First-principles data

TiSbS3 (space group Pnma) was studied in r²SCAN+U+rVV10 and HSE06, where its static dielectric constant equals 23.5. Li8Pb3 (space group R-3m) was studied in PBEsol + spin-orbit coupling, where its electron-phonon resistivity at 300 K equals 27.0 uOhm cm.